Within HSE06 on r²SCAN geometries, an O atom (bonded to 3 Ga; 2.57 Å from the defect) at an O vacancy holding two H (charge 0; as two H on metals; the missing O was bonded to 3 Ga; nearest metals Ga at 1.6 Å, Ga at 2.1 Å, Ga at 2.8 Å, Ga at 2.9 Å and Zn at 3.3 Å) in a-InGaZnO4 (cooling rate 3 K/ps) (remark: such values missed their lab check; a learned potential made the glass; includes a lasting rearrangement of the glass) is found to have a nuclear quadrupole coupling constant C_Q of ¹⁷O of 5.42 MHz.